First-principles data

Cu3Au-type HfRh3, r2SCAN structure by DFT-PBEsol => average carrier speed at the Fermi level 5.27 ×10⁵ m/s
extra ruthenium atom in CH2-bridged organosilicate glass (SiCOH) with a CH2 bridge fraction of 0.25, Fermi level at mid-gap by DFT-r2SCAN (remark: not checked against measurements; the glass is a bond-switching model) => most stable charge state 0.00 e
a-InGaZnO4 cooled at a rate of 270 × 10¹² K/s, O atom (neighbours In at 2.11 Å (which has 5 O), In at 2.25 Å (6 O), In at 2.27 Å (6 O), In at 2.39 Å (6 O)), defect-free, quenched sample 3, 1 eV broadening, energy scale calibrated to ZnO's measured peak by r2SCAN with half a core hole (remark: not checked against measurements; a learned potential made the glass) => O K-edge absorption cross section at the 1st of 3 peaks 1.23 Mb, O K-edge XAS intensity at the top of peak 2 of 3 (as a cross section) 1.15 Mb, σ_peak (O K-edge XAS, peak 3 of 3) 0.40 Mb
the gas-phase dissociative ionization e⁻ + SiF3(OEt) → SiF2(OEt) + F⁺ + 2 e⁻ by ωB97M-V//ωB97X-D3(BJ) (remark: not checked against measurements) => thermodynamic threshold energy at 0 K 24.49 eV
gaseous SiHFClI, name: chlorofluoroiodosilane by ωB97X-D3(BJ) => silicon–hydrogen distance 1.466 angstrom, silicon–fluorine distance 1.589 angstrom, silicon–chlorine distance 2.026 angstrom, silicon–iodine distance 2.391 angstrom, Cl–Si–F valence angle 108 degrees, Cl–Si–H valence angle 110 degrees
Sc/Ta co-substituted anatase TiO2 with 2 Sc and 2 Ta on the Ti sublattice per 8 f.u., lowest arrangement found, stress-free, space group P-1, the ideal anatase cell's axes a ≤ b by PBEsol on r2SCAN+rVV10 geometries (remark: this method missed its lab check) => optical relative permittivity parallel to a 5.61, optical dielectric constant along the b axis 5.73, ε_∞ along c 5.22
freestanding (100)-oriented film of TiO2 in the α-PbO2 structure (Pbcn, 5 cation layers thick), indexed on a 4.5 × 5.5 × 4.9 Å cell, bare by r2SCAN+rVV10 (remark: not checked against measurements) => specific surface energy (mean of both faces) 1.7 J/m2, magnitude of the vacuum-level step across the film 0.00 eV
gaseous ZrF(OH), name: fluoro(hydroxo)zirconium by ωB97M-V//ωB97X-D3(BJ) (remark: a ground state's spin is unsure; not a one-electron transition, so may not be a spectrum's first strong band) => Zr 4d character of the orbital vacated on vertical ionization 90 %, contribution from outside the free atoms' occupied shells to the orbital emptied by vertical ionisation 8 %, RMS radius of the vertically ionized orbital 1.4 angstrom
amorphous SiO2 with 4.1 OH per nm², reaction OH* + Si(nBu)(OH)3 → C4H11O3Si* + H2O (Si(nBu)(OH)3 = butyltrihydroxysilane), 1.45 nm² cell by rev-vdW-DF2//r2SCAN+rVV10 (remark: not checked against measurements; one patch of a glass that a learned potential made; the reference surface relaxed to a lower form; the slab has a lower form) => energy change of reaction from isolated reactants to adsorbed products -0.78 eV, reaction energy to the fully separated products, referenced to the separated reactants -0.57 eV, product desorption energy 0.21 eV
bare (111)-oriented silver surface, ordered monolayer of the thiol C18H38S (R-SH → RS* + ½ H2, R = octadecyl), 5.56 molecules per nm², 2 per cell by optB88-vdW on rev-vdW-DF2 geometries (remark: not checked against measurements; noisy by about 0.05 eV) => WF of the uncoated surface 4.80 eV
m-zirconium oxide, bismuth-for-zirconium substitution, in its lowest form at each charge by DFT-r2SCAN (remark: not checked against measurements) => lowest principal value of the elastic dipole tensor for q = -1, E_F = E_VBM (positive = expansive) 10.4 eV, P_2 (principal elastic dipole components ordered P_1 ≤ P_2 ≤ P_3, positive = expansive), q = -1, E_F = E_VBM 14.8 eV, P_1 in the -1 charge state for E_F = E_v (elastic dipole principal values ordered P_1 ≥ P_2 ≥ P_3, positive for dilatation of the crystal) 17.9 eV
bare (110)-oriented molybdenum surface, ordered monolayer of the carboxylic acid C11H5F17O2 (R-COOH → RCOO* + ½ H2, R = 1H,1H,2H,2H-perfluorodecyl), 3.58 molecules per nm², 1 per cell by BEEF-vdW on rev-vdW-DF2 geometries (remark: not checked against measurements; a carboxylate has bent over, and binds through its carbon too) => average reaction energy per adsorbate (uncoated surface and gas as reference, negative = favourable) -2.62 eV
the reaction CH2CH* + O* → CH2C* + OH* on Ir(211) by rev-vdW-DF2 (remark: this method missed its lab check) => E_TS − E_IS, with the reactants adsorbed separately as the initial state 1.63 eV
isolated slab with 4 metal-atom layers built from bulk antipolar Pbca HfO2 in the (211) orientation, indexed on a 10.0 × 5.2 × 5.0 Å cell, bare by r2SCAN+rVV10 (remark: not checked against measurements) => effective coordination number (ECN) in cation layer 1 from the surface, top and bottom averaged 5.7, effective coordination number (ECN) in cation layer 2 from the surface, top and bottom averaged 6.9
BaIn in Cmcm, r2SCAN structure, axes c < a < b by DFT-HSE06 => resistivity–mean free path product for transport along a, constant-λ approximation 60.8 ×10⁻¹⁶ Ω m², ρλ along the b axis at constant λ 71.9 ×10⁻¹⁶ Ω m², resistivity–mean free path product for transport along c, constant-λ approximation 56.5 ×10⁻¹⁶ Ω m², resistivity scaling figure of merit ρλ (constant-λ approximation, from orientation-averaged σ) 62.4 ×10⁻¹⁶ Ω m²
NiAl in Pm-3m, Li migration by the vacancy mechanism, on Al's site, paired with a vacancy of Al by PBEsol on r2SCAN geometries (remark: not checked against measurements) => impurity–vacancy binding energy (positive if attractive) 0.02 eV
the aqueous oxidation of the Ge-Si bond of Ge(GeH3)2(OH)-SiH3 (a cluster model of SiGe) by H2O2, 3 further explicit waters, etchant at 1 mol/L, multistep oxidation by r2SCAN-D4/SMD//B3LYP-D4 (remark: this method missed its lab check) => ΔG(separated reactants → reactant complex) at 25 °C 15.5 kJ mol⁻¹, Gibbs free energy of the first transition state (Si-O bond formation and 2 H transfers) relative to the separated reactants at 25 °C 65.8 kJ mol⁻¹, relative Gibbs energy of the intermediate (bond unbroken, 25 °C, separated reactants = 0) 52.3 kJ mol⁻¹, Gibbs energy of the second transition state relative to the separated reactants (Ge-O forms, Ge-Si breaks, O-O breaks and 2 H transfers, 25 °C) 56.3 kJ/mol, Gibbs free energy of the product complex relative to the separated reactants at 25 °C -423.7 kJ mol⁻¹
gaseous BBrI, name: bromoiodoboron by ωB97M-V//ωB97X-D3(BJ) => B-centred 2s character of the orbital holding the additional electron in the structurally relaxed anion 37 %, B-centred 2p character of the orbital holding the additional electron in the structurally relaxed anion 26 %, I-centred 5p character of the orbital holding the additional electron in the structurally relaxed anion 20 %, Br-centred 4p character of the orbital holding the additional electron in the structurally relaxed anion 12 %, contribution from outside the free atoms' occupied shells to the extra electron's orbital in the optimised anion 5 %, root-mean-square orbital radius r_rms of the excess electron (relaxed anion) 2.0 angstrom
wz-Al0.75Sc0.25N with a cation-site La concentration of 8.33%, (0001) film at +1% biaxial strain, one quasi-random Al32Sc12La4N48 cell, uniform polarization reversal through the layered hexagonal structure by r2SCAN+rVV10 (remark: this method missed its lab check; real films switch at far lower fields) => intrinsic coercive field from the maximum slope of the switching path, forward 25.2 MV/cm, homogeneous-switching coercive field from the path's steepest slope, backward 23.9 MV/cm
Si(001)–Si4O5N2 interface, Si atom (bonded to 1 O at 1.63 Å and 3 Si at 2.31 to 2.35 Å; bonded to the added O; 1.1 Å into the Si from the interface) at a Si dangling bond (backed by three Si, a model of the Pb1 centre) with added OH (charge 0; 0.1 Å into the amorphous Si4O5N2 from the interface) in a stack by r2SCAN ΔSCF on HSE06 geometries (remark: atoms' shifts narrowly missed their lab check; one small model of the interface; the frozen core made Si's shifts 12% too large in test molecules) => ΔE_B(Si 2p) referenced to the mean E_B inside the Si without the defect 0.51 eV
Cl atom transfer from adsorbed NiCl2 to the Si-terminated NiSi2(111) surface, leaving NiCl* by RPBE//rev-vdW-DF2 (remark: it probably has a faster way to split; the top lies below the separated reactants or products) => barrier height from the adsorbed reactant to the transition state -0.04 eV, transition-state energy relative to the gas-phase reactant -2.18 eV
tellurium-I, substitutional sulfur dopant by r2SCAN+rVV10 => S–Te nearest-neighbour bond length for charge 0 2.46 angstrom, S off-site displacement, q = 0 0.42 angstrom
gas-phase IrH2Cl2 fragmenting into IrHCl2 and atomic hydrogen by PBE0-D3(BJ)//ωB97X-D3(BJ) (remark: not checked against measurements) => bond dissociation energy D_0 2.69 eV
amorphous indium-zinc oxide (5:1 In:Zn), In atom (bonded to 5 O and 1 H; to 6 O without the defect; 1.87 Å from the defect) at an O vacancy holding two H (charge 0; as two H on metals; the missing O was bonded to 4 In and 1 Zn; nearest metals Zn at 1.7 Å, In at 2.4 Å, In at 2.6 Å, In at 2.7 Å and In at 2.7 Å) by DFT-r2SCAN (remark: not checked against measurements; a learned potential made the glass; with the core hole its sign may differ) => initial-state In 1s core-level shift (CLS) from the mean In binding energy in the defect-free film 0.39 eV, initial-state In 1s core-level binding energy shift relative to the same atom in the defect-free structure 0.29 eV
pristine Co(0001) compared to a-SiO2 with a surface OH density of 4.1 per nm², initial uptake of tricarbonyl(trimethylenemethane)ruthenium after the inhibitor 3-hexyne (100 Pa; a full layer wherever it stays), precursor at 10 Pa by transition-state theory on optB88-vdW//r2SCAN+rVV10 (no better than guessing on published processes) (remark: r2SCAN+rVV10 missed its lab check on sticking probabilities; first steps on ideal surfaces, not a film's selectivity; one patch of a glass that a learned potential made; the reference surface relaxed to a lower form; the slab has a lower form; this approach missed its lab check on selectivity; uptake on Co(0001) is rough) => log10 of the Co(0001)/SiO2 uptake rate ratio at 150 °C -23.3
(CH3)3CN* dissociation to CH3C(CH2)(CH3)N* + H* over Si-precovered, Si-terminated tetragonal MoSi2(112) (16.9 adatoms/nm²), 1.24 nm² cell by r2SCAN+rVV10//rev-vdW-DF2 (remark: not checked against measurements; the surface itself rearranges; the layer rearranges into a lower form than its reference; the layer has a lower arrangement that the search missed) => energy of reaction with all species adsorbed separately -0.77 eV
gaseous Sn(OMe)3⁻, singlet, anion of: trimethoxotin by ωB97X-D3(BJ) => central atom–ligand distance d(Sn–O) 2.063 angstrom, O–Sn–O valence angle 96 degrees
amorphous In2O3, O atom (bonded to 4 In; 3.92 Å from the defect) at interstitial H (charge +1; as a hydroxyl; nearest metals In at 2.4 Å, In at 2.4 Å, In at 2.8 Å, In at 2.9 Å and In at 3.3 Å) by HSE06 on r2SCAN geometries (remark: such values missed their lab check; a learned potential made the glass) => ¹⁷O NMR quadrupolar coupling parameter C_Q -2.39 MHz
decomposition of chemisorbed or physisorbed Al(CH3)2F to surface-bound Al(CH3)2 and F on Al/Rh-terminated RhAl(110) by harmonic transition-state theory on RPBE//rev-vdW-DF2 => log10(k_f/s⁻¹) at 200 °C 7.2, log10(k_f/s⁻¹) at 300 °C 8.6, log10(k_f/s⁻¹) at 400 °C 9.5, log10 of the backward rate constant in site⁻¹ s⁻¹ at 300 °C and unit coverages 13.1, log10 γ at 300 °C, γ = reaction probability per gas-surface collision -3.9
Cl/NiSi(010), MnP-type substrate, one adsorbed Cl atom per cell, 114 Å² surface cell by DFT-r2SCAN => mean Si-Cl bond length between added atoms and substrate 2.10 angstrom
surface reaction Al(CH3)3(ads) + RhF6(ads) → Al(CH3)3F(ads) + RhF5(ads) on Rh(111) by RPBE//rev-vdW-DF2 (remark: a lower minimum lies just before the saddle; only an estimate, as no saddle converged; further bonds break past the saddle) => E_TS − E_IS, with the reactants adsorbed separately as the initial state 0.27 eV
amorphous In-Ga oxide (In:Ga = 1:1), O atom (of a hydroxyl; neighbours Ga at 1.95 Å (which has 5 O), In at 2.09 Å (6 O), In at 2.49 Å (6 O); H at 0.971 Å; 0.97 Å from the defect) at interstitial H (charge +1; as a hydroxyl; nearest metals Ga at 2.5 Å, Ga at 2.6 Å, In at 2.7 Å, In at 3.0 Å and In at 3.0 Å), 1 eV broadening, energy scale calibrated to ZnO's measured peak by r2SCAN with a full core hole (remark: such values missed their lab check; a learned potential made the glass) => E_onset (O K-edge, σ = 0.25 Mb) 534.03 eV, O K-edge absorption centroid position in the 528–548 eV window 539.78 eV, energy position of peak 1 of 3 in the O K-edge X-ray absorption near-edge structure 536.6 eV, O K-edge XAS peak position (peak 2 of 3) 541.0 eV, position of the 3rd of 3 oxygen K-edge X-ray absorption peaks 543.5 eV